slab model of the orthorhombic Pca21 HfO2 (011) surface (free-standing, 8 cation layers), unpassivated film, in-plane lattice biaxially strained by -1.5%, c is the polar axis, surface names follow its pre-relaxation polarization; r2SCAN+rVV10 (remark: not checked against measurements; the film left that phase as it relaxed, and what it became depends on the search); interlayer spacing between cation layers 1 and 2 (numbered from the positively polarized surface): 1.176 Å; interlayer spacing between cation layers 2 and 3 (numbered from the positively polarized surface): 2.492 Å; interlayer spacing between cation layers 3 and 4 (numbered from the positively polarized surface): 1.311 Å; interlayer spacing between cation layers 4 and 5 (numbered from the positively polarized surface): 2.402 Å; interlayer spacing between cation layers 5 and 6 (numbered from the positively polarized surface): 1.311 Å; interlayer spacing between cation layers 6 and 7 (numbered from the positively polarized surface): 2.492 Å
free-standing (001) slab of nonpolar orthorhombic (Pbcn) ZrO2 with 6 cation layers, indices in the a, b, c = 5.0, 5.6, 5.2 Å setting, adsorbate-free; r2SCAN+rVV10 (remark: not checked against measurements; the Pbcn crystal isn't quite a minimum; the film left that phase as it relaxed, and what it became depends on the search); vertical distance from cation layer 1 to cation layer 2, counted from the surface and averaged over the upper and lower faces: 2.252 Å; vertical distance from cation layer 2 to cation layer 3, counted from the surface and averaged over the upper and lower faces: 2.782 Å; vertical distance from cation layer 3 to cation layer 4, counted from the surface and averaged over the upper and lower faces: 2.296 Å
slab model of the orthorhombic Pca21 Hf0.5Zr0.5O2 (001) surface (free-standing, 6 cation layers), P_s along c, interleaved Hf and Zr atomic layers, each surface carrying 1 H2O and the positive one donating 1 H⁺ to the negative one, counts per 26 Å² cell; r2SCAN+rVV10 (remark: not checked against measurements); interlayer spacing between cation layers 1 and 2 (numbered from the positively polarized surface): 2.429 Å; interlayer spacing between cation layers 2 and 3 (numbered from the positively polarized surface): 2.516 Å; interlayer spacing between cation layers 3 and 4 (numbered from the positively polarized surface): 2.518 Å; interlayer spacing between cation layers 4 and 5 (numbered from the positively polarized surface): 2.532 Å; interlayer spacing between cation layers 5 and 6 (numbered from the positively polarized surface): 2.510 Å